| Formula | System | Functional | Minimum F-Zr bond distance at the defect in the 72-site cell with one k-point [angstrom] |
|---|---|---|---|
| monoclinic ZrO2 | F interstitial, q = -1, point group C1 | RPBE at r2SCAN's lattice | 2.185 |